DFT results

Calculations on a neutral Sc vacancy (next to 1 Ga and 5 Te) in Sc5GaTe4 in I4/m (30-atom cell, from the pure elements) with DFT (PBEsol) yield a defect formation energy of 1.5 eV.
With HSE06 hybrid DFT, we obtain for a neutral Sb<sub>Cu</sub> center (site 2 of 3) in ordered SrCu<sub>2</sub>As<sub>0.5</sub>Sb<sub>1.5</sub> in P-4m2, #115 (30-atom cell, μ<sub>i</sub> = μ<sub>i</sub>(pure element)) (remark: doubtful: it includes the strain energy of another functional's geometry) a defect formation energy of 2.0 eV.
With MACE-MPA-0 (machine-learned potential), we obtain for a neutral O<sub>i</sub> center in In<sub>6</sub>GaPAs<sub>6</sub> in R3m, #160 (42-atom cell, μ<sub>i</sub> = μ<sub>i</sub>(pure element)) a defect formation energy of -0.7 eV.
With HSE06 hybrid DFT, we obtain for a neutral Al<sub>Ga</sub> center (site 1 of 2) in Ga<sub>4</sub>Al<sub>3</sub>As<sub>7</sub> in P1, #1 (42-atom cell, μ<sub>i</sub> = μ<sub>i</sub>(pure element)) (remark: doubtful: it includes the strain energy of another functional's geometry) a defect formation energy of -0.3 eV.
With rVV10, we obtain for a neutral Ta-on-Sc antisite in ScTaO4 in P2/m (24-atom cell, from the pure elements) a defect formation energy of 4.3 eV.
With TM, we obtain for a neutral Va<sub>N</sub> center (site 6 of 7) in Al<sub>8</sub>N<sub>7</sub>P in Cm, #8 (32-atom cell, μ<sub>i</sub> = μ<sub>i</sub>(pure element)) (remark: doubtful: it includes the strain energy of another functional's geometry) a defect formation energy of 4.2 eV.
Calculations on a neutral In interstitial in La6In2C in Fm-3m (36-atom cell, from the pure elements) with HSE06 hybrid DFT (remark: doubtful: it includes the strain energy of another functional's geometry) yield a defect formation energy of 0.5 eV.
With MACE-MPA-0 (machine-learned potential), we obtain for a neutral ruthenium vacancy defect (Vac_Ru) in RuCl2Br in Cc (32-atom cell, from the pure elements) (remark: doubtful: it includes the strain energy of another functional's geometry) a defect formation energy of 1.2 eV.
With DFT-LDA, we obtain for a neutral Zn<sub>i</sub> center in Zn<sub>3</sub>SbI<sub>3</sub> in Pm, #6 (28-atom cell, μ<sub>i</sub> = μ<sub>i</sub>(pure element)) (remark: doubtful: it includes the strain energy of another functional's geometry) a defect formation energy of 1.5 eV.
Calculations on a neutral Va<sub>Ag</sub> center (next to 1 O and 1 S) in Ag<sub>2</sub>In<sub>2</sub>SO<sub>3</sub> in Pm, #6 (32-atom cell, μ<sub>i</sub> = μ<sub>i</sub>(pure element)) with PBEsol+D3 (remark: doubtful: it includes the strain energy of another functional's geometry) yield a defect formation energy of 0.6 eV.
With HSE06 hybrid DFT, we obtain for a neutral Zr-on-Ga antisite in ZrRuCoGa in F-43m (32-atom cell, from the pure elements) (remark: doubtful: it includes the strain energy of another functional's geometry) a defect formation energy of 1.3 eV.
With MS1, we obtain for a neutral Sb-on-Ga antisite (next to 1 P and 3 Sb) in Ga3Al2P2Sb3 in R3m (30-atom cell, from the pure elements) (remark: doubtful: it includes the strain energy of another functional's geometry) a defect formation energy of 2.3 eV.